Calculated properties

Crystal, System, Theory, Remark, Isotropic ³³S hyperfine constant [MHz], b(³³S) [A∥ = a + 2b] [MHz]
diamond cubic elemental silicon, "S–vacancy pair (V_Si–S_Si), charge +1, spin 1/2, about Cs symmetry, nucleus: S with 3 Si at 2.31 to 2.32 Å, part of the defect, 4.03 Å from the atom with the most spin", PBEsol on HSE06 geometries, "rough, as it's sensitive to the k-mesh; the isotropic part lacks core polarization", 7.69, 0.34
monoclinic hafnium dioxide, "S-on-O substitution (S_O), charge -1, spin 1/2, on the O site with 3 Hf at a mean 2.08 Å, about C1 symmetry, nucleus: S with 3 Hf at 2.37 to 2.52 Å and 2 O at 2.66 to 2.70 Å, part of the defect, 2.39 Å from the atom with the most spin", r2SCAN on HSE06 geometries, the isotropic part lacks core polarization, -2.80, -0.15